Simulation summary

When CsAs4O6I in No. 191 is calculated with DD-RSH-CAM with spin-orbit coupling, the computed VBM–CBM gap is 4.4 eV.

We ran DFT-PBE on Au2RbGe2 in No. 63 and found that its computed VBM–CBM gap is 0.0 eV.

When Ir4ErB4 in No. 137 is calculated with DFT (r2SCAN) (remark: 4f levels left out), the computed VBM–CBM gap is 0.0 eV. As measured, it has a band gap of 0 eV (CeCo4B4 type, a metal, no gap).

When Pd2TiZr in No. 59 is calculated with DFT (r2SCAN), the computed VBM–CBM gap is 0.0 eV.

When Li3MgAlTe2Se2 in Pnma is calculated with hybrid DFT (HSE06), the computed VBM–CBM gap is 3.1 eV.

We ran DFT (r2SCAN) on ZnBaF4 in No. 36 and found that its computed VBM–CBM gap is 5.4 eV.

When NbCuLa2O6 in No. 14 is calculated with DFT (r2SCAN), the computed VBM–CBM gap is 1.6 eV.

When ThCr2Si2-type Co2SmSi2 is calculated with DFT (r2SCAN) (remark: 4f levels left out), the computed VBM–CBM gap is 0.0 eV.

When MgCa2O2Br2 in No. 156 is calculated with r2SCAN+rVV10, the computed VBM–CBM gap is 0.2 eV.

We ran hybrid DFT (HSE06) on CaCs2H4 in No. 139 and found that its computed VBM–CBM gap is 4.0 eV.

We ran hybrid DFT (HSE06) on RbNbB2O6 in Cm and found that its computed VBM–CBM gap is 5.7 eV.

When PtPbS2 in No. 100 is calculated with DFT (r2SCAN), the computed VBM–CBM gap is 0.0 eV.

When alpha-GeTe in R3m is calculated with hybrid DFT (HSE06), the computed VBM–CBM gap is 0.8 eV. In the lab, it shows an optical gap of 0.5 eV.

We ran DFT (r2SCAN) on ThLa3PO5 in No. 156 and found that its computed VBM–CBM gap is 1.9 eV.

We ran hybrid DFT (HSE06) on LuLiO2 in No. 141 and found that its computed VBM–CBM gap is 5.9 eV.

We ran an optimally tuned hybrid with spin-orbit coupling on KLiTe in P4/nmm and found that its computed VBM–CBM gap is 4.2 eV.